Computed values

compound; symmetry; method; remark; ΔE_mix vs. P4/mmm NiAuSn4 and P4/mmm CoAuSn4 [meV per atom]
tetragonal Au2CoNiSn8; No. 139; DFT-PBEsol; doubtful; -1.275